Simulation summary

formula  symmetry  system  functional  ionization energy [eV]
BaSnF₄  No. 129  ultrathin sheet, 1 ML  PBE+D3  5.59